Calculated properties

When rhombohedral Ru$_4$C$_3$Si (R3) is calculated with PET-OMat-S (machine-learned potential), the volume per atom is 11.9 Å3/atom.